Simulation summary

Compound, Space group, Functional, Volume [Å³/atom]
ordered SrHf0.5Zr0.5O3, "I4/m, no. 87", MACE-MPA-0 (machine-learned potential), 14.2
chalcopyrite CaGeN2, -, DFT-PBEsol, 13.0
AgPTe3, C2/m, DFT-PBE, 29.7
TiPtNiAl3, "Amm2, no. 38", DFT-PBEsol, 13.9